Simulation summary

formula, space group, case, functional, atomic volume [Å3/atom]
tetragonal YCo2Si2, #139, at 5 GPa, vdW-DF-C09, 14.0
CdHg2Zn2S5, R3m, at 8 GPa, HSE06 hybrid DFT, 21.1
tetragonal TaVNi12In2, #139, -, r2SCAN meta-GGA, 12.0
Zr3RuZn2, I4/mmm, I4/mmm order with 56% unlike pairs, MACE-MPA-0 (machine-learned potential), 18.1